At the r²SCAN+D3(BJ) level, a (010) slab of CaZrO3 (space group Cmcm) (d_slab = 15.5 Å) shows an electron affinity of 0.99 eV. According to HSE, TiTaAlN (space group P-6m2) has a density of states within about 0.2 eV of the Fermi level of 0.320 states/eV per atom.